DFT results

With derived from Berry phases for the Born charges (r²SCAN+U), we obtain for Li4Mo3O8 in C2 a largest principal Born charge of Mo of 6.19 e.

With DFT-r2SCAN, we obtain for tetragonal CoAl5 in I4/mcm a volume of 15.3 Å³/atom.

Calculations on an orthorhombic Mn3Fe(010) slab in Immm with DFT-r2SCAN yield a surface energy of 2.08 J/m2.

With DFT-r2SCAN, we obtain for LaZnGa in C2/m a phonon-limited resistivity at 300 K along the best direction in r2SCAN, with any correction for spin-orbit coupling of 54.34 μΩ cm.

Calculations on MgSbO3 in R3 with perturbation theory (r²SCAN) yield an electronic permittivity, as AMSET was given it of 4.5.

With Boltzmann equation in the hybrid HSE06, we obtain for hexagonal Sc3GeN2 in P63/mmc (temperature: 300) a mean width of the phonons, as a share of their frequency, at 300 K by the Boltzmann equation in HSE06 of 1.99 % and a share of the lattice thermal conductivity that is tunnelling between modes at 300 K by the Boltzmann equation in HSE06 of 2.30 %.

Calculations on KLiZnO2 in C2/m with DD-r²SCANH with spin-orbit coupling yield a calculated band gap of 5.58 eV.

With DFT-r2SCAN, we obtain for BiSc3Te2 in Immm a phonon-limited resistivity at 300 K along the best direction in r2SCAN of 39.60 μΩ cm.